IrY₁₀Sb₅ in Pmc2₁ by r²SCAN+rVV10 -> computed energy gap including spin-orbit interaction 0.00 eV
Zr2FeCoIr2Al2 in P-4m2 by r2SCAN -> computed energy gap including spin-orbit interaction 0.00 eV
Bi₄Sc₃Ca₂ in P2₁/c by r²SCAN+rVV10 -> computed energy gap including spin-orbit interaction 0.00 eV
Hf₁₅SiO₃₂ in P1 by HSE06 -> computed energy gap including spin-orbit interaction 6.05 eV
AuPd₂Y₂ in P4/mbm by r2SCAN -> computed energy gap including spin-orbit interaction 0.00 eV
Ca3PdGa3Sn2 in P-62m by r2SCAN -> computed energy gap including spin-orbit interaction 0.00 eV
Co₂MnHf in Fm-3m by r2SCAN -> computed energy gap including spin-orbit interaction 0.00 eV
AuZr₂Mg in P4mm by r2SCAN -> computed energy gap including spin-orbit interaction 0.00 eV
Pt₂PdTe₂ in P-1 by HSE06 -> computed energy gap including spin-orbit interaction 0.00 eV
SnAlPd₄Ba₂ in P-3m1 by r2SCAN -> computed energy gap including spin-orbit interaction 0.00 eV
Pt₄NiLa₂Si₃ in P-4m2 by r2SCAN -> computed energy gap including spin-orbit interaction 0.00 eV
FeTaP in Pnma by HSE06 -> computed energy gap including spin-orbit interaction 0.00 eV